Simulation summary

Task: estimate the GGA-PBE result for NbRu2IrO8 (Imm2) (at a pressure of 10 GPa).
Answer: density of electronic states g(E) within roughly 0.4 eV on either side of the Fermi level 0.470 states/eV per atom

Task: estimate the optB88-vdW result for RuCo2NiSi8 (Cm).
Answer: density of electronic states g(E) within roughly 0.4 eV on either side of the Fermi level 0.385 states/eV per atom